Simulation summary

Ge3C (P3m1, trigonal) by DFT-PBEsol (remark: doubtful) -> average DOS within approximately ±0.2 eV of the Fermi level 0.182 states/eV per atom, average Fermi velocity 4.891 10⁵ m/s